| Compound | Case | Method | Remark | Isotropic ²⁹Si hyperfine coupling a [MHz] | Axial ²⁹Si hyperfine coupling b (A∥ = a + 2b) [MHz] |
|---|---|---|---|---|---|
| diamond cubic Si | O in an interstitial position paired with a Te substitutional (O_i–Te_Si), charge +1, spin 1/2, about Cs symmetry, nucleus: Si with 3 Si at 2.33 to 2.34 Å and 1 Te at 2.58 Å, 4.44 Å from the atom with the most spin | HSE06 | probably depends on the cell's size; the isotropic part lacks core polarization | -7.79 | -7.13 |